Calculated properties

When Rb2Pt4SeS5 in Cm is calculated with DFT-LDA (remark: doubtful: it includes the strain energy of another functional's geometry), the alloy formation enthalpy from the R-3m parent compounds RbPt2Se3 and RbPt2S3 is 1.373 meV per atom.